According to DFT-HSE06, an O vacancy with 2 N in place of 2 O beside it near the interface of amorphous Al2O3 on ZnO(11-20) (0.5 Å into the amorphous Al2O3 from interface 1) (remark: one site in one model; this method missed its lab check) has an isotropic N-14 hyperfine coupling constant of the atom with the largest spin density, charge state +1 of 27.0 MHz.
According to DFT-HSE06, an Al vacancy near the SiO$_{2}$/polar-Al$_{0.25}$Ga$_{0.75}$N interfaces (IF 1, metal-face (0001) Al$_{0.25}$Ga$_{0.75}$N against SiO$_{2}$, depth 5.8 Å in Al$_{0.25}$Ga$_{0.75}$N, NN: 4 N) (remark: one site in one model; the defect moves or rebonds away from this site; this method missed its lab check) has an isotropic N-14 hyperfine coupling constant of the atom with the largest spin density, charge state +2 of 53.3 MHz.
At the DFT-HSE06 level, missing O atom with N added, near the boundary of amorphous Al$_{2}$O$_{3}$ on amorphous InGaZnO$_{4}$ (z = 1.2 Å into amorphous Al$_{2}$O$_{3}$, with z = 0 at interface 1) (remark: one site in one model; the passivant doesn't stay bonded at the defect; its depth differs with its charge; this method missed its lab check) shows an isotropic N-14 hyperfine coupling constant of the atom with the largest spin density, charge state +4 of 17.6 MHz.
According to DFT-HSE06, an N dangling bond (backed by two Si and one Ga) near the interface of Si3N4 on the polar faces of Al0.25Ga0.75N (1.3 Å into the amorphous Si3N4 from interface 1, the metal face, (0001), of Al0.25Ga0.75N against Si3N4) (remark: one site in one model; the carrier is trapped on other atoms nearby; this method missed its lab check) has an isotropic N-14 hyperfine coupling constant of the atom with the largest spin density, charge state 0 of 23.6 MHz.
At the DFT-HSE06 level, a Ga vacancy with added 2 H near the interface of Al2O3 on GaN(0001) (3.4 Å into the GaN from interface 1, the Ga face, (0001), of GaN against Al2O3) (remark: one site in one model; this method missed its lab check) shows an isotropic N-14 hyperfine coupling constant of the atom with the largest spin density, charge state +2 of 27.0 MHz.
According to DFT-HSE06, interstitial N atom in the vicinity of the SiO$_{2}$/Si$_{3}$N$_{4}$ interface (in Si$_{3}$N$_{4}$ (amorphous), d = 1.3 Å from interface 1, bonded neighbours 1 N + 1 Si and 1 N + 2 Si in charge states +1 and -1, respectively) (remark: one site in one model; this method missed its lab check) has an isotropic N-14 hyperfine coupling constant of the atom with the largest spin density, charge state 0 of 27.5 MHz.
At the DFT-HSE06 level, V_O with NH added, near the amorphous Al$_{2}$O$_{3}$/amorphous SiO$_{2}$ interface (z = 1.2 Å into amorphous Al$_{2}$O$_{3}$, with z = 0 at interface 1) (remark: one site in one model; the passivant doesn't stay bonded at the defect; this method missed its lab check) shows an isotropic N-14 hyperfine coupling constant of the atom with the largest spin density, charge state +3 of 30.4 MHz.
At the DFT-HSE06 level, an O vacancy with 2 N in place of 2 O beside it near the interface of monoclinic HfO2(001) on amorphous SiO2 (0.7 Å from interface 1 in m-HfO$_{2}$) (remark: one site in one model; this method missed its lab check) shows an isotropic N-14 hyperfine coupling constant of the atom with the largest spin density, charge state +3 of 40.9 MHz.
According to DFT-HSE06, a Si dangling bond (backed by three C) with N in place of the Si near the interface of SiO2 on the polar faces of 4H-SiC (model 3) (0.7 Å deep in 4H-SiC, interface 1, Si-face (0001) 4H-SiC/SiO$_{2}$) (remark: one site in one model; this method missed its lab check) has an isotropic N-14 hyperfine coupling constant of the atom with the largest spin density, charge state -1 of 63.7 MHz.
At the DFT-HSE06 level, a Ga vacancy near the interface of pseudomorphic Al0.25Ga0.75N on GaN(0001) (6.1 Å into the Al0.25Ga0.75N from interface 2, the N face, (000-1), of GaN against Al0.25Ga0.75N, at a site bonded to 4 N) (remark: one site in one model; this method missed its lab check) shows an isotropic N-14 hyperfine coupling constant of the atom with the largest spin density, charge state 0 of 11.6 MHz.
According to DFT-HSE06, N on O's site near the interface of amorphous HfO2 on amorphous In3GaZn2O8 (0.5 Å into the amorphous In3GaZn2O8 from interface 1, at a site bonded to 1 Ga + 1 Hf + 1 Zn) (remark: one site in one model; this method missed its lab check) has an isotropic N-14 hyperfine coupling constant of the atom with the largest spin density, charge state 0 of 27.3 MHz.
At the DFT-HSE06 level, N on O's site near the interface of amorphous Al2O3 on amorphous InGaZn4O7 (2.2 Å into the amorphous InGaZn4O7 from interface 1, at a site bonded to 4 Zn) (remark: one site in one model; this method missed its lab check) shows an isotropic N-14 hyperfine coupling constant of the atom with the largest spin density, charge state 0 of 25.9 MHz.